orthorhombic Ag-In-Sn compound Ag3InSn2 (Cmcm), (010)-oriented surface, 12.8 Å thick film
functional: GGA-PBEsol
calculated band gap: 0.0 eV

CrPdP (P-62m)
functional: HSE06 hybrid DFT
net magnetic moment: 1.1 μB/atom

W-Rh-Co compound WRh2Co, slab model of the (100) surface, t_film ≈ 8 Å, surface ∥ parent {0001}_hex, Ir replacing the outermost Co
functional: rev-vdW-DF2
net magnetic moment: 0.1 μB/atom

orthorhombic Co-Pt-Ni compound Co2PtNi4 (Imm2), (100)-oriented surface, 3.8 Å thick film
functional: BEEF-vdW
net magnetic moment: 1.0 μB/atom

orthorhombic Ba2SiTe4 (Ama2)
functional: r2SCAN meta-GGA
density: 4.875 g/cm³
mean distance to the nearest neighbour: 2.777 Å
lattice constant a: 11.41 Å
lattice constant b: 11.72 Å
lattice constant c: 8.289 Å
mean distance from Te to its nearest neighbour: 2.534 Å
measured: Ba2SiTe4 (monoclinic, P21/m): density 5.2 g/cm³ (calculated from lattice parameters, X-ray)

orthorhombic Ca-Rh-Zn compound CaRhZn (Pnma), (110)-oriented surface, 11.1 Å thick film
functional: r2SCAN+rVV10
density of states within about 0.2 eV of the Fermi level: 0.429 states/eV per atom

tetragonal Ti-Al compound Ti2Al3 (P4/m), (110)-oriented surface, 13.3 Å thick film
functional: r2SCAN meta-GGA
density of states within about 0.2 eV of the Fermi level: 0.763 states/eV per atom

trigonal Ca-Sc-Cu-Ga compound CaScCu2Ga2 (P-3m1), (11-20)-oriented surface, 4.3 Å thick film
functional: r2SCAN meta-GGA
surface energy: 1.4 J/m2